AlMe3 adsorbed on bare β-Si3N4(10-10), coverage 0.76 per nm², reacted: split into AlCH3 (on N) and 2 × CH3 (on Si), 2 Al-C bonds opened; rev-vdW-DF2//r2SCAN+rVV10 (remark: not checked against measurements); reactive adsorption energy (against half a free Al2Me6 molecule): -7.41 eV